Calculated properties

HSE06 on r²SCAN geometries run on amorphous oxide with a metal composition of In:Ga:Zn = 4:1:1, In atom (bonded to 6 O; 2.57 Å from the defect) at interstitial H (charge +1; as a hydroxyl; nearest metals In at 2.5 Å, In at 2.6 Å, In at 2.8 Å, Ga at 3.1 Å and In at 3.1 Å) (remark: such values missed their lab check, which had only other elements; a learned potential made the glass; the sign means little, as η is near 1) finished: ¹¹⁵In C_Q = 251 MHz